With r²SCAN+rVV10, we obtain for the point defect Pb_Mo in 2H-MoS2 [P6_3/mmc] (remark: this charge state isn't settled) a Bader charge on Pb for defect charge state q = 0 of 1.18 e.
With HSE06, we obtain for N on O's site in θ-Al2O3 [C2/m] (charge +2, spin 1/2, on the O site with 3 Al at a mean 1.83 Å, about C1 symmetry, nucleus: O with 3 Al at 1.73 to 1.87 Å, 2.7 Å from the atom with the most spin) a site-projected net spin of p character (PAW sphere) of 0.019 electrons.
Calculations on the third transition state in the aqueous cleavage of the Si-Si bond of SiH2(OH)-SiH3 (a cluster model of silicon) by OH⁻ (3 further explicit waters, etchant at 1 mol/L, associative path; at this point: H transfer) with ωB97M-V/SMD//B3LYP-D4 yield an IAO charge on the central Si atom of 1.35 e and a partial charge on the leaving silicon from intrinsic atomic orbital analysis of -0.05 e.
With r2SCAN, we obtain for an In atom (bonded to 4 O; 2.54 Å from the defect) at interstitial H (charge +1; as a hydroxyl; nearest metals In at 2.5 Å, In at 2.5 Å, Zn at 2.6 Å, In at 2.7 Å and In at 2.7 Å) in low-density amorphous structure of InGaZnO4 at 4.75 grams per cubic centimetre (remark: not checked against measurements; a learned potential made the glass; without the cell's charged background, about 0.2 eV higher per unit of positive charge; with the core hole its sign may differ) an initial-state contribution to the In 1s binding energy shift from the average over In atoms in the defect-free film of 0.03 eV and a ΔE_B(In 1s, initial state) with respect to the same site in the defect-free cell of 0.41 eV.
With r²SCAN+rVV10, we obtain for a C atom (in a molecule with no bond to the surface; bonded to 3 H and C; one of 4 alike) of intact adsorbed Si(OEt)4 on α-cristobalite SiO2(101) surface with 4.9 single silanol groups per nm² (θ = 0.61 nm⁻²) a C-H bond distance of 1.09 Å, a C–C bond length of 1.51 Å and a vertical offset Δz from the highest non-H atom of the pre-adsorption surface of 1.9 Å.
Calculations on tBuNH2 adsorbed on bare Ru(0001) (associative (non-dissociative) adsorption at 0.99 nm⁻²) with rev-vdW-DF2 (remark: the same calculation in r2SCAN+rVV10 missed its lab check) yield an adsorption energy, defined as E(adsorbate/surface) − E(surface) − E(free adsorbate) of -1.44 eV.
Calculations on dissociative electron ionisation of isolated Ta(OH) (products: Ta⁺, OH, 2 e⁻) with CCSD(T)//ωB97X-D3(BJ) (remark: not checked against measurements; spin-contaminated; an atom's spin-orbit lowering may be too small) yield a reaction threshold energy from thermochemistry at 0 K of 12.43 eV.
Calculations on the dissociation of gas-phase RuCl3⁺ into RuCl2⁺ and Cl with ωB97M-V//ωB97X-D3(BJ) (remark: not checked against measurements) yield a dissociation energy (T = 0 K) of 2.37 eV.
Calculations on the V_O-V_In complex in c-In2O3 (charge 0, spin 1/2, on the In site with 6 O at a mean 2.19 Å, about C1 symmetry, nucleus: In with 6 O at 2.05 to 2.28 Å, 2.28 Å from the atom with the most spin) with HSE06 (remark: this charge is never the stable one; the isotropic part lacks core polarization) yield an A_iso(¹¹⁵In) of -54.0 MHz and a ¹¹⁵In anisotropic HF coupling A_aniso (A∥ = A_iso + 2A_aniso) of -2.12 MHz.
Calculations on the point defect Rh_i in monoclinic HfO2 (total magnetic moment 1 μB for q = +4 and 0 μB for q = +3) with r2SCAN (remark: an unsure charge correction; one charge would lose its carrier to a band; the host also self-traps holes; such energies were too low in their lab check) yield a vertical optical ionization energy, hole to the valence band, initial charge state +4 of 0.49 eV.
Calculations on an ordered monolayer of the thiol C12H10S (R-SH → RS* + H*, R = biphenyl-4-yl, H* on a surface anion) on ZrO2(-111) (monoclinic, clean surface) (packing density 2.25 molecules/nm², 1 per supercell) with BEEF-vdW on rev-vdW-DF2 geometries (remark: this kind of calculation missed its lab check; such changes were mostly too negative) yield a coating-induced work function change Δφ from the vacuum level shift under flat-band conditions of -0.45 eV.
Calculations on the reaction COOH* → COH* + O* on Mo(110) with harmonic transition-state theory on rev-vdW-DF2 (remark: this method missed its lab check on barriers) yield a log10 of the forward rate constant in s⁻¹ at 200 °C of 10.2, a log10 of the forward rate constant in s⁻¹ at 300 °C of 10.8, a log10 of the forward rate constant in s⁻¹ at 400 °C of 11.1 and a log10 of the reverse rate coefficient in s⁻¹ per surface site at 300 °C, for unit coverages of the reacting species of -2.7.
Calculations on the point defect As_i in Al7BN8 [Cm] (ordered compound, μ_i set to the pure elements) with HSE06 (remark: a lower state may be missing; not checked against measurements) yield a formation energy at the VBM for charge state -1 of 9.12 eV, a formation energy at the VBM for charge state -2 of 13.42 eV and a formation energy at the VBM for charge state -3 of 18.25 eV.
Calculations on one impact of a neutral 25 eV He atom on clean (100)-oriented tungsten surface (projectile launched perpendicular to the surface, aimed to miss one top-layer tungsten atom by 1.87 Å and another by 1.94 Å, 0 K target, depths taken from the highest host atom, negative above it) with r²SCAN molecular dynamics (remark: one trajectory, not a mean) yield a nearest-neighbor distance d_NN of the projectile at 11.9 fs of 1.02 Å, a nearest-neighbor distance d_NN of the projectile at 13.7 fs of 1.36 Å, a nearest-neighbor distance d_NN of the projectile at 18.3 fs of 1.46 Å, a nearest-neighbor distance d_NN of the projectile at 20.4 fs of 1.92 Å, a nearest-neighbor distance d_NN of the projectile at 22.4 fs of 2.47 Å and a nearest-neighbor distance d_NN of the projectile at 26.3 fs of 3.67 Å.
Calculations on the reaction Si-H* + Ge2H6 → Si-GeH3* + GeH4 on Si(100)-(2×1), with one H on each dimer atom (1.18 nm² cell, gas at 10 Pa) with transition-state theory on optB88-vdW//r²SCAN+rVV10 (remark: r2SCAN+rVV10 missed its lab check on sticking probabilities; with estimated vibrations) yield a base-10 logarithm of the unimolecular rate constant from the adsorbed state in s⁻¹ at 250 °C of -8.2.
Calculations on the cleavage of cyclo[CH(SiI2)CHCHCHCH]* to C5H5* and SiI2* over Si-terminated RhSi(011) (MnP-type cell with b < a < c) with optB88-vdW//rev-vdW-DF2 (remark: not checked against measurements) yield a ΔE_r (each adsorbed species calculated separately) of 0.63 eV.
Calculations on the reaction Ti(CH3)Cl3(g) + 7/2 SiH3N(CH3)2(g) → TiSi2(s) + 7/2 CH3NCH2(g) + 3/2 SiCl2(g) + 13/2 H2(g) + CH4(g) with rev-vdW-DF2 (remark: this method missed its lab check, putting depositions too far uphill) yield an electronic energy change of the reaction, ΔE of 5.75 eV, a reaction free energy at 200 °C with each gas at 1 bar of 0.29 eV, a reaction free energy at 300 °C with each gas at 1 bar of -0.69 eV and a reaction free energy at 400 °C with each gas at 1 bar of -1.67 eV.
Calculations on single Cr adatom on a free-standing h-BN monolayer containing a single B vacancy with r²SCAN+rVV10 (remark: not checked against measurements; leaving the opening costs more) yield a through-plane migration barrier across the sheet from the landing site of 1.65 eV.
Calculations on the etch step *AuCl2 + *Cl → AuCl3(g) (the Au is an adatom, and takes Cl from the terrace) on Au(111) bearing 3.4 terrace Cl per nm² (lateral cell area of 1.16 nm²) with rev-vdW-DF2//r²SCAN+rVV10 (remark: not checked against measurements) yield a reaction energy to the separated products of 3.32 eV, an energy of reaction to the adsorbed products, desorption energy not included of 0.89 eV and a ΔE_des of the gaseous product of 2.42 eV.
Calculations on TiI adsorbed on Al-terminated Al3Ti(110) with RPBE//rev-vdW-DF2 (remark: the same calculation in rev-vdW-DF2 missed its lab check) yield a ΔE_f (vs. Ti(s), HI(g), H2(g)) of -1.49 eV.
With RPBE//r²SCAN+rVV10, we obtain for H2 adsorbed on bare WC(0001), ending in W (lateral cell area: 0.88 nm²) (remark: not checked against measurements) an energy change on adsorption of the intact molecule (negative if bound) of -0.23 eV.
Calculations on an O atom (bonded to 2 In and 2 Zn; 2.86 Å from the defect) at interstitial H (charge -1; as a hydroxyl; nearest metals In at 2.2 Å, Zn at 2.4 Å, Zn at 2.5 Å, In at 2.5 Å and In at 2.9 Å) in amorphous In-Ga-Zn-O (In:Ga:Zn = 5:1:6) with HSE06 on r²SCAN geometries (remark: such values missed their lab check; a learned potential made the glass; metals trap two of the electrons, and in HSE06 such forms are almost never as stable as charge +1; includes a lasting rearrangement of the glass) yield a C_Q (e²qQ/h) of ¹⁷O of 4.61 MHz.
With HSE06, we obtain for interstitial Li inside the layer in free-standing monolayer 2H-MoSe2 (remark: the same atoms are lower as another defect; not checked against measurements) an E_f(q = 0), μ_Li = μ(bcc Li) of 2.64 eV.
With PBE0-D3(BJ), we obtain for gaseous Si(OMe)3(OPh) a min. d(Si-O) (central atom–ligand) of 1.621 Å, a max. Si-O bond length (central atom to ligand) of 1.636 Å, an intrinsic atomic orbital charge on the central Si of 1.83 e and a net Bader charge on the Si center of 3.28 e.
With HISS, we obtain for Mn on Ga's site in wurtzite GaN [P63mc] (net spin 4 μB at charge 0 and 5 μB at charge -1) (remark: such barriers missed their lab check, and real ones can be far lower) a classical electron-capture energy barrier from the crossing of the configuration-coordinate curves, initial charge 0 of 0.72 eV, an electron capture barrier from Marcus theory (initial charge state 0) of 0.86 eV, a ΔE_b for hole capture, q = -1 (classical, from potential energy curves along the configuration coordinate) of 0.53 eV and a hole capture barrier from Marcus theory (initial charge state -1) of 0.28 eV.
With transition-state theory on HSE06-D3(BJ)//r²SCAN+rVV10, we obtain for the ligand transfer F* + SiCl4 → Cl* + SiFCl3, which hands Cl to a top Zr atom (originally bonded to 6 F) on ZrF4(-111) in the β phase (lateral cell area of 1.80 nm²) (remark: r2SCAN+rVV10 missed its lab check on barriers) a log10 of the rate per vacant site in s⁻¹ for barrier crossing from the gas phase, 1 Torr and 150 °C of -5.8, a log10 of the rate per vacant site in s⁻¹ for barrier crossing from the gas phase, 1 Torr and 250 °C of -4.6, a log10 of the rate per vacant site in s⁻¹ for barrier crossing from the gas phase, 1 Torr and 350 °C of -3.8, a lg(k/s⁻¹) at 150 °C, reactant already adsorbed of -1.1, a lg(k/s⁻¹) at 250 °C, reactant already adsorbed of 1.3 and a lg(k/s⁻¹) at 350 °C, reactant already adsorbed of 2.8.
Calculations on pseudomorphic Ir on Al(110) with r²SCAN+rVV10 (remark: this method missed its lab check on wetting; the first layer mixes with or tears the substrate; a form with a torn or sheared substrate is lower) yield an incremental formation energy per atom of layer 3 vs. unstrained bulk metal of -0.17 eV and an energy to add 2 monolayers together from the unstrained bulk metal, per cell with one atom in each of 0.40 eV.
With LDA, we obtain for the anatase phase of TiO2 ((100) film at -3% biaxial strain, space group Imma, the ideal anatase cell's axes) (remark: not checked against measurements; its symmetry isn't settled) a unit-cell edge length a of 3.831 Å, a unit-cell edge length b of 3.630 Å, a c of 9.177 Å and a unit-cell volume per formula unit (V/Z) of 31.90 Å^3.
Calculations on Cl-substituted β-Ga2O3 (C2/m, Cl on O sites, Cl/(Cl+O) = 2.78 at.%, 1.6×10²¹ cm⁻³) (neutral dopant in a periodic supercell, site coordinated by 3 Ga (1 tetrahedral), undoped r2SCAN lattice parameters, C_s site symmetry, without SOC) with LAK on r²SCAN geometries (remark: not checked against measurements) yield a Fermi level relative to the conduction band minimum of 1.332 eV.
Calculations on the reaction HF(g) → HF(surface, split or whole) on hydroxylated rutile SnO2(110), with 4.7 terminal OH and 4.7 bridging OH per nm², after adsorbing 6.2 HF per nm² (lateral cell area of 1.29 nm²) with RPBE//r²SCAN+rVV10 (remark: not checked against measurements; sensitive to the slab's thickness) yield an average ΔE of reaction over the coverage range from zero to the present coverage of -0.67 eV and an average ΔE of reaction over the coverage range from 4.7 per nm² to the present coverage of -0.36 eV.
Calculations on the jump of one host Si atom into a neighboring Si vacancy in W5Si3 [I4/mcm] (3.33 Å jump with fractional vector -0.16, -0.16, -0.5, from the 8h Si site to an equivalent one) with LAK + a wind-force scattering model (remark: the same calculation in r2SCAN missed its lab check; its sign is often wrong in transition metals) yield an electron-wind parameter K = ρZ_wind for I ∥ jump vector, counted negative when the wind drives the atom along the electron flow of 54 μΩ-cm.
With scalar-relativistic LDA, we obtain for the germanium–bromine neutral-atom pair in isolation (ΔE = E_pair − ΣE_atom, lowest electronic state identified) (remark: not checked against measurements) an E_int at R = 0.25 Å of 11302.0 eV, an E_int at R = 0.3 Å of 7323.6 eV, an E_int at R = 0.35 Å of 4870.7 eV, an E_int at R = 0.4 Å of 3399.2 eV, an E_int at R = 0.45 Å of 2429.3 eV and an E_int at R = 0.5 Å of 1767.6 eV.